DFT results

Task: estimate the PBEsol result for the (100) surface of LaCoGe3 (space group I4mm) (6.5 Å film).
Answer: work function 4.0 eV

Q: What does r²SCAN give for the rhombohedral W5Mo3(10-10) surface (space group R32) (10.2 Å film)?
A: The mean nearest-neighbour (NN) spacing is 2.573 Å, the slab thickness between the outermost nuclei is 8.841 Å and the smallest interatomic separation is 2.485 Å.

Task: estimate the r2SCAN+rVV10 result for monoclinic Zr4IrRh2Co (space group Pm).
Answer: volume 18 A^3/atom

Task: estimate the HSE06 result for a (100) film of BaMnN3 (about 8 Å thick (on the ordered crystal's own axes), with Re for the outermost Mn).
Answer: density of states N(E) averaged over approximately EF ± 0.2 eV 0.354 states/eV per atom

Task: estimate the r2SCAN+D3(BJ)-ATM result for F substituting for O (site 7 of 8) in CaLa3Ti4O12 (space group Pm) (1 in 24).
Answer: substitution energy 1.1 eV

Q: What does HSE12s give for neutral V_Au (site 5 of 5) in tetragonal PdAu12Ag3 (space group P4/mmm) (32-atom cell)?
A: The density of states N(E) averaged over approximately EF ± 0.4 eV is 0.246 states/eV per atom.

Q: What does r²SCAN give for As_N in rhombohedral Y2NO (space group R-3m) (1 in 7)?
A: The lattice parameter along the a axis is 3.486 Å, the unit cell dimension c is 17.00 Å, the mean distance between the dopant and its 6 nearest neighbours is 2.625 Å and the relative change in volume per atom is 4.953 %.

Q: What does v2-sregTM give for the tetragonal Sc2Ge(101) surface (space group P4/nmm) (10.6 Å film)?
A: The density of states N(E) averaged over approximately EF ± 0.2 eV is 1.307 states/eV per atom.

Q: What does LDA give for neutral Al_Ga (next to 1 Al and 1 Ga) in triclinic La3Ga3Al (space group P-1) (28-atom cell, from the pure elements) (remark: doubtful: it includes the strain energy of another functional's geometry)?
A: The defect formation energy is 0.5 eV.

Task: estimate the PBEsol+DMFT result for tetragonal BaSrCo4P8 (space group P4/mmm).
Answer: calculated bandgap 0.0 eV

Task: estimate the r²SCAN result for neutral W_V in cubic V6WGe (space group Pm-3) (32-atom cell, from the pure elements).
Answer: defect formation energy 0.3 eV

Q: What does LDA give for the orthorhombic VPd5(100) surface (space group Cmmm) (3.8 Å film)?
A: The calculated bandgap is 0.0 eV.

Q: What does WC give for the orthorhombic V2Ru2Ga(010) surface (space group Cmcm) (10.6 Å film) (remark: doubtful: it includes the strain energy of another functional's geometry)?
A: The surface formation energy is 3.3 J/m2.

Q: What does MEAM (force field) give for trigonal Mn2Fe5Co (space group P3m1) (remark: without LO-TO splitting)?
A: The top zone-centre optical mode is 274 cm^-1.

Task: estimate the EAM (force field) result for orthorhombic NiPd4Ag3 (space group Fmmm).
Answer: K0 156 GPa

Q: What does PBEsol give for the (10-11) surface of Nb10Ge7 (space group P-31m) (8.4 Å film)?
A: The density of states N(E) averaged over approximately EF ± 0.2 eV is 0.602 states/eV per atom.

Task: estimate the HSE06 result for Li4Tl2ICl5 (space group I-42m).
Answer: conduction-band effective mass 0.82 m_0

Q: What does r²SCAN give for neutral O_i in orthorhombic SnZnSe2 (space group Pmmn) (32-atom cell, from the pure elements)?
A: The defect formation energy is -0.8 eV.

Q: What does HSE06 give for neutral V_N (site 2 of 6) in monoclinic In2GaAl3N6 (space group Pm) (24-atom cell)?
A: The calculated largest Eg near the Fermi energy is 2.295 eV and the calculated energy gap between occupied and unoccupied states is 0.000 eV.

Task: estimate the HSE06 result for a (11-20) film of NiSn (about 14 Å thick, with Al for the outermost Sn).
Answer: calculated bandgap 0.0 eV

Q: What does r²SCAN give for neutral In_Ag in trigonal La2AgIn3 (space group P3m1) (36-atom cell)?
A: The density of states N(E) averaged over approximately EF ± 0.4 eV is 0.450 states/eV per atom.

Task: estimate the vdW-DF-C09 result for C substituting for B in LaCoBN (space group P4/nmm) (1 in 8).
Answer: density of states N(E) averaged over approximately EF ± 0.4 eV 0.258 states/eV per atom

Task: estimate the r²SCAN result for the tetragonal Ta3W5(110) surface (space group P4/mmm) (9.0 Å film).
Answer: surface formation energy 3.2 J/m2

Task: estimate the r²SCAN result for tetragonal Ge3Si5 (space group I-42m).
Answer: lattice parameter along the a axis 5.524 Å and unit cell dimension c 11.02 Å